{"compound": "peroxide O-O bond arising from self-trapping of holes (net charge +2) in InGaZnO4 glass cooled at 3 K ps⁻¹", "method": "r2SCAN meta-GGA", "remark": "a learned potential made the glass; not checked against measurements, and a related check on crystals missed", "std. dev. of the (+2/0) CTL over VBM sites [eV]": 0.16, "SD of ε(+2/0) − E_VBM over sites at the valence band top [eV]": 0.11}